First-principles data

Ba2ErCu4O8 [Cmmm]
functional: r2SCAN meta-GGA
elastic shear modulus: 51.0 GPa
tensile modulus: 134 GPa
lateral contraction ratio ν: 0.31
volumetric mass density: 6.85 g/cc
bulk modulus B: 111 GPa
AU: 2.0

GeSeS [Pmm2]
functional: r2SCAN+rVV10
elastic shear modulus: 13.9 GPa
tensile modulus: 36.2 GPa
lateral contraction ratio ν: 0.30
volumetric mass density: 4.19 g/cc
bulk modulus B: 22.7 GPa
AU: 21
measured: GeSeS (β): density = 3.6 g/cm³ (phase obtained by shock compression)

CaLa₃Au₂ [Pmc2₁]
functional: r2SCAN meta-GGA
elastic shear modulus: 14.4 GPa
tensile modulus: 38.8 GPa
lateral contraction ratio ν: 0.35
volumetric mass density: 7.77 g/cc
bulk modulus B: 42.2 GPa
AU: 0.44

Ni₂Te₃O₈ [C2/c]
functional: r2SCAN+U
elastic shear modulus: 38.2 GPa
tensile modulus: 93.7 GPa
lateral contraction ratio ν: 0.23
volumetric mass density: 5.64 g/cc
bulk modulus B: 57.1 GPa
AU: 0.33

Au₄InSb [Cm]
functional: r2SCAN meta-GGA
elastic shear modulus: 7.1 GPa
tensile modulus: 20.7 GPa
lateral contraction ratio ν: 0.46
volumetric mass density: 12.8 g/cc
bulk modulus B: 78.4 GPa
AU: 6.4

delafossite PrCuO₂
functional: r2SCAN meta-GGA
elastic shear modulus: 27.3 GPa
tensile modulus: 75.9 GPa
lateral contraction ratio ν: 0.39
volumetric mass density: 5.55 g/cc
bulk modulus B: 112 GPa
AU: 4.3

BaSrGe3 [Cmcm]
functional: r2SCAN meta-GGA
elastic shear modulus: 20.0 GPa
tensile modulus: 51.0 GPa
lateral contraction ratio ν: 0.28
volumetric mass density: 5.12 g/cc
bulk modulus B: 34.8 GPa
AU: 1.8

ScCu6Al6 [Immm]
functional: r2SCAN meta-GGA
elastic shear modulus: 84.4 GPa
tensile modulus: 208 GPa
lateral contraction ratio ν: 0.23
volumetric mass density: 5.43 g/cc
bulk modulus B: 129 GPa
AU: 0.13